DFT results

## orthorhombic Al6Ag3Nb4Si3 (Pmm2, orthorhombic)
PBE results
formation energy: -0.21 eV/atom